## B19 TiPt(001) surface, top layer Ti, then Pt
r2SCAN meta-GGA results
surface energy: 1.9 J/m2